We ran HISS on a pair made of a single vacancy and a S substitutional in diamond (carbon) (net spin 1 μB at charge -1 and 0 μB at charge -2) (remark: such values missed their lab check) and found that its spectral width of the emission at T = 0 K (e⁻ capture, initial q = -1) is 0.24 eV and its photoluminescence linewidth at 0 K for recombination of a valence-band hole with the defect in charge state -2 is 0.29 eV.
When the bond scission CH3CH2OH(a) → CH3CHOH(a) + H(a) on Mo(110) with an ethylbenzene adlayer of 1.7 molecules/nm² (1.75 nm² cell, PhEt: ethylbenzene) is calculated with RPBE//rev-vdW-DF2 (remark: the search may have missed a lower arrangement of the layer), the ETS − E(separately adsorbed products) is 1.03 eV.
We ran PBEsol on HSE06 geometries on a pair made of Sc incorporated on the Al sublattice and Mg incorporated on the Al sublattice in w-aluminum nitride (charge 0, spin 1/2, about Cs symmetry, nucleus: Mg with 4 N at 1.99 to 2.21 Å, part of the defect, 2.21 Å from the atom with the most spin) and found that its ²⁵Mg nuclear quadrupole coupling constant is 16.2 MHz and its N↑ − N↓ in the atom's Voronoi cell is 0.017 electrons.
When adsorbed WCl5 on bare Ni(111) (coverage 1.20 per nm², intact) is calculated with r2SCAN+rVV10, the net QTAIM charge of the adsorbate is -0.93 e, the adsorption-induced work function change is 0.57 eV and the absolute Hirshfeld spin moment of the adsorbate is 1.18 μ_B.
When the band of the Si-O stretch of OH bonded to Si (mixed with the bend of OH bonded to Si; motion of the slab's own bonds; 6 modes per cell) at the reacting site before the step O-H* + Mo(NMe2)4 → O-Mo(NMe2)3* + HNMe2 on α-cristobalite SiO2(101) with a single-silanol density of 4.9 nm⁻² (1.6 nm² cell) is calculated with rev-vdW-DF2 (remark: such values missed their lab check in r2SCAN+rVV10), the intensity-weighted average harmonic wavenumber is 894 1/cm.
We ran binary-encounter-Bethe (BEB) theory on G0W0 levels//ωB97X-D3(BJ) on gaseous GeEt2Cl2 (name: dichlorodiethylgermane) (remark: not checked against measurements) and found that its total electron-impact ionization cross section at 12 eV is 0.393 Å², its total electron-impact ionization cross section at 15 eV is 2.90 Å², its total electron-impact ionization cross section at 20 eV is 8.23 Å², its total electron-impact ionization cross section at 30 eV is 15.7 Å², its total electron-impact ionization cross section at 50 eV is 21.3 Å² and its total electron-impact ionization cross section at 70 eV is 22.2 Å².
When SiH2I adsorbed on Ru/Si-terminated CsCl-type RuSi(110) precovered with 5.1 I per nm² (0.97 nm² cell) is calculated with optB88-vdW//rev-vdW-DF2 (remark: the same calculation in rev-vdW-DF2 missed its lab check on clean surfaces), the reaction energy to form it from the gases SiH4, HI and H2 is -1.32 eV and the change in adsorption energy relative to the clean surface (positive = weaker binding) is 0.94 eV.
We ran DD-PBE0 on HSE06 geometries on a pair made of Ga incorporated on the Hf sublattice and Al incorporated on the Hf sublattice in ordered Hf0.5Zr0.5O2 in Pc (polar orthorhombic phase, Hf and Zr in alternate (001) planes, charge -1, spin 1/2, about C1 symmetry, nucleus: Hf with 7 O at 2.05 to 2.30 Å, 3.59 Å from the atom with the most spin) (remark: this charge is never the stable one) and found that its N↑ − N↓ in the atom's Voronoi cell is 0.001 electrons.
When solute Mg atoms in RuTi in Pm-3m (rich limits set by the pure elements or spontaneous vacancies, ignoring other compounds) is calculated with RPBE on r2SCAN geometries (remark: the same calculation in r2SCAN missed its lab check; this route is in doubt), the equilibrium activation energy for diffusion by the Ru vacancy mechanism, relative to its most stable site (Ru-rich limit) is 9.04 eV and the equilibrium activation energy Q for diffusion via Ru vacancies in the Ti-rich limit, measured from its lowest-energy site is 4.89 eV.
When Ca/InSe monolayer with one upper-face Se monovacancy (one Ca atom, no substrate) is calculated with rev-vdW-DF2 on r2SCAN+rVV10 geometries (remark: the same calculation in r2SCAN+rVV10 missed its lab check; a lower state that displaces an atom of the sheet isn't counted), the E_sheet + E_free atom − E_sheet+atom at the most stable site is 2.97 eV and the most favourable site energy, adatom on the perfect sheet taken as zero is -1.33 eV.
We ran optB86b-vdW on a 6-layer stack of BN in Ab Bc Ca Ab Bc Ab stacking (sites lettered from the bottom, anions in capitals) (remark: not checked against measurements) and found that its difference in mean electrostatic potential at the atomic sites (layer 2 minus layer 1, counted from the bottom) is 163.2 mV, its difference in mean electrostatic potential at the atomic sites (layer 3 minus layer 2, counted from the bottom) is 147.4 mV, its difference in mean electrostatic potential at the atomic sites (layer 4 minus layer 3, counted from the bottom) is 146.3 mV, its difference in mean electrostatic potential at the atomic sites (layer 5 minus layer 4, counted from the bottom) is 138.6 mV and its difference in mean electrostatic potential at the atomic sites (layer 6 minus layer 5, counted from the bottom) is -156.9 mV.
When the recoil ejection of GeHSiCl3 from the surface of H-terminated Si0.5Ge0.5(100)-(2×1) (one H per dimer atom) after addition of 3.3 HCl per nm² (kick along the outward normal to the group GeHSiCl3 as a whole, which has 1 Ge-Ge and 1 Ge-Si bonds to the surface and whose Ge lies 3.46 Å below the highest atom, 1.22 nm² cell at 0 K, one trajectory after a recoil of 9.963 eV) is calculated with r2SCAN molecular dynamics, the rise in potential energy 178.99 fs into the simulation is 6.53 eV.
We ran r2SCAN+rVV10 on O3 adsorbed on hydroxylated α-Al2O3(0001), with 5.1 terminal OH and 5.1 bridging OH per nm² (coverage 0.73 per nm², intact) (remark: a bond of the surface opens) and found that its substrate deformation energy E_def,sub is 1.07 eV, its molecular deformation energy on adsorption is 0.20 eV, its adsorbate-slab interaction energy, excluding deformation energies is -1.76 eV, its change in nonlocal dispersion energy on adsorption is -0.25 eV, its change in zero-point vibrational energy on adsorption is 0.07 eV and its maximum adsorbate vibrational wavenumber (harmonic approximation) is 1313 1/cm.
When the removal of one surface atom as H2O(g) on initially clean Cu2O(111) with 7.3 adsorbed HBr molecules per nm² (1.24 nm² cell) is calculated with HSE06//r2SCAN+rVV10 (remark: not checked against measurements; a rebuilt layer, which a real surface needn't reach; an upper bound), the E_removal (easiest site found, any ligands from the surface) is 0.33 eV.
When the reaction Ni(tmeda)Cl* + AlH3Cl* → NiH(tmeda)Cl* + AlH2Cl* on Al-terminated Ni2Al3(10-11) (tmeda: tetramethylethylenediamine) is calculated with r2SCAN+rVV10//rev-vdW-DF2 (remark: the same calculation in rev-vdW-DF2 missed its lab check; the barrier may be far too high, as the path may not begin at the reactant's lowest pose; only an estimate, as no saddle converged), the activation barrier with respect to the separately adsorbed reactants is 0.68 eV.
We ran r2SCAN on vacancy-assisted Bi migration in Ru2Al3 in I4/mmm (starting from Bi on Ru's site and a vacancy of Ru, whose lowest pair has Bi moved to Al's site) (remark: not checked against measurements; an upper bound; activation energies built on it missed their lab check) and found that its migration barrier within the (001) plane is 3.68 eV, its Em (3D), upper bound is 7.41 eV and its highest transition-state energy among the impurity hops, referenced to the ground-state impurity–vacancy complex is 2.18 eV.
When near-interfacial O_i defect in an a-ZrO2/a-Al2O3 stack (0.2 Å into the amorphous Al2O3 from interface 2, bonded to 1 Al + 1 O + 2 Zr at charge 0, bonded to 2 Al + 1 Zr at charge -2) is calculated with TASK (remark: one site in one model; a metastable level in HSE06; the same calculation in HSE06 missed its lab check), the (0/-1) charge transition level above the a-ZrO2 VBM is 1.50 eV.
When the band of the bend of OH bonded to two Zn (mixed with the bend of OH bonded to Ga and Zn; the higher in wavenumber of 2 such; 2 modes per cell) at the reacting site after the step O-H* + O-AlCl2* → (O)2AlCl* + HCl (earlier: AlCl3 monomer binds at O-H and loses Cl as HCl) on amorphous InGaZnO4 with 6.9 OH per nm² (1.2 nm² cell) is calculated with PBEsol (remark: such values missed their lab check in r2SCAN+rVV10; one small patch, and a learned potential made the glass; other bonds also changed, which the equation doesn't show; the product may have lower forms), the intensity-weighted average harmonic wavenumber is 824 1/cm.
We ran PBEsol on HSE06 geometries on a pair made of Ni in an interstitial position and a Ga substitutional in c-silicon (charge 0, spin 1/2, about Cs symmetry, nucleus: Ni with 5 Si at 2.31 to 2.36 Å and 1 Ga at 2.37 Å, part of the defect and with the most spin) (remark: not checked against measurements) and found that its nuclear quadrupole coupling constant e²qQ/h of ⁶¹Ni is 2.37 MHz.
When an O atom (bonded to 1 Ga and 2 Zn at 1.81 to 1.99 Å) in a-GaZnO (Ga:Zn = 1:5) (defect-free, quenched sample 7) is calculated with r2SCAN (remark: such values missed their lab check; a learned potential made the glass), the ¹⁷O C_Q is 3.88 MHz and the electric field gradient asymmetry parameter is 0.68.
When a lone N2 molecule on free-standing monolayer 1H-MoS2 with a hole of one ring made by removing three Mo and three S columns is calculated with rev-vdW-DF2 on r2SCAN+rVV10 geometries (remark: r2SCAN+rVV10 missed its lab check on the few such cases measured; the empty sheet may be in a higher spin state; one such state, which may not be the lowest), the energy of the chemisorbed state relative to the free gas molecule is -0.79 eV.
When the reaction O-H* + AlCl3 → O-AlCl2* + HCl (first ligand exchange) on amorphous Ta2O5 with 4.7 OH/nm² (1.27 nm² cell) is calculated with r2SCAN+rVV10 (remark: one patch of a glass that a learned potential made), the formed Al-O bond length in the final state (FS) is 1.73 Å.
When an unsupported 1.24-nm-thick nanosheet with (111) faces, made of TiSi2 (titanium disilicide) in Fddd (with a the shortest axis and c the longest, 20 atomic layers, both faces Si-terminated and cut 0.28 Å above the next Si layer, with 4.4 O atoms/nm² adsorbed in an ordered layer on the top face, 300 K, current along [10-1]) is calculated with r2SCAN (remark: not checked against measurements; partly reconstructed from the ideal cut), the G_ball/W is 5.72 G₀/nm, the Sharvin conductance per unit area is 0.357 ×10¹⁵ S/m², the ratio of ballistic conductance per cross-sectional area to that of the bulk is 0.613 and the fraction of bulk conductivity at the same constant scattering time is 0.316.
We ran LAK on r2SCAN geometries on an O atom (bonded to 3 Ga; 2.76 Å from the defect) at an O vacancy (charge 0; the missing O was bonded to 3 Ga; nearest metals Ga at 1.5 Å, Ga at 2.0 Å, Ga at 2.1 Å, In at 3.5 Å and Ga at 3.7 Å) in a-InGaO (In:Ga = 1:5) (remark: such values missed their lab check; a learned potential made the glass) and found that its ¹⁷O C_Q is 4.61 MHz.
We ran HSE06 on a single oxygen vacancy with 2 extra H near the amorphous SiO2/amorphous InGaZnO4 heterointerface (model 2) (0.4 Å into the amorphous SiO2 from interface 1) (remark: one site in one model; includes a wider rearrangement of the stack; an unsure charge correction; not checked against measurements) and found that its −ΔE for the capture of 2 free H atoms, with q = +2 before and after capture is 6.96 eV.
We ran r2SCAN on an In atom (bonded to 5 O; 3.66 Å from the defect) at interstitial H (charge -1; as a hydroxyl; nearest metals In at 2.5 Å, In at 2.7 Å, In at 2.7 Å, In at 2.7 Å and In at 2.8 Å) in a-InGaO (In:Ga = 2:1) (remark: not checked against measurements; a learned potential made the glass; metals trap two of the electrons, and in HSE06 such forms are almost never as stable as charge +1; includes a lasting rearrangement of the glass; without the cell's charged background, about 0.2 eV higher per unit of positive charge; with the core hole its sign may differ) and found that its In 1s binding energy shift without final-state effects, relative to the In average in the defect-free film is 0.17 eV and its In 1s binding energy shift in the initial-state approximation, relative to the same atom without the defect is -0.03 eV.
When the recoil ejection of O from the surface of bare bixbyite In2O3(111) (kick along the outward normal to the O atom, which has 3 O-In bonds to the surface and is outermost, 1.78 nm² cell at 0 K) is calculated with HSE06 on r2SCAN geometries (remark: not checked against measurements; not converged with the k-mesh), the unrelaxed removal energy of neutral O (all atoms fixed) is 5.80 eV.
We ran r2SCAN on a Ga atom (bonded to 5 O; to 4 O without the defect; 3.20 Å from the defect) at an O vacancy (charge +2; the missing O was bonded to 1 In and 2 Ga; nearest metals Ga at 1.8 Å, In at 1.9 Å, Ga at 2.9 Å, Ga at 3.2 Å and In at 3.7 Å) in a-InGaO (In:Ga = 1:1) (remark: such values missed their lab check; a learned potential made the glass) and found that its C_Q (e²qQ/h) of ⁷¹Ga is 14.8 MHz and its electric field gradient asymmetry parameter is 0.31.
When a single Ta adatom at a B step (with a triangular microfacet) of Ru(0001) is calculated with transition-state theory on r2SCAN+rVV10 with PBEsol's prefactor (remark: this method missed its lab check on barriers; the program warned about an electronic state; the slab's magnetism may be an artefact; the prefactor is assumed, and may be tenfold off), the interlayer mass-transport rate per path, exchange mechanism, downward, at 25 °C is 18000 s⁻¹, the interlayer mass-transport rate per path, exchange mechanism, downward, at 100 °C is 770000 s⁻¹, the interlayer mass-transport rate per path, exchange mechanism, downward, at 250 °C is 5.4e+07 s⁻¹ and the interlayer mass-transport rate per path, exchange mechanism, downward, at 400 °C is 5.7e+08 s⁻¹.
We ran ωB97M-V//ωB97X-D3(BJ) on the gas-phase reaction B(CH3)3 + SiH3N(CH3)2 → B(CH3)2(N(CH3)2) + SiH3CH3 (remark: not checked against measurements) and found that its singlet TS enthalpy relative to isolated reactants (T = 298 K) is 80.9 kJ mol⁻¹.
We ran r2SCAN on a Zn atom (bonded to 4 O at 1.95 to 2.18 Å) in a-GaZnO (Ga:Zn = 1:2) (defect-free, quenched sample 4) (remark: such values missed their lab check; a learned potential made the glass) and found that its ⁶⁷Zn quadrupolar coupling constant C_Q is 19.8 MHz and its electric field gradient asymmetry parameter is 0.81.
We ran r2SCAN+rVV10//rev-vdW-DF2 on the reaction ZrF4* + Al* → ZrF3* + AlF* on Al-terminated D023-ZrAl3(110) (remark: the same calculation in rev-vdW-DF2 missed its lab check; the saddle is only one stage's, and another may be higher; DFT didn't follow the whole path) and found that its activation barrier with respect to the separately adsorbed reactants is 1.37 eV.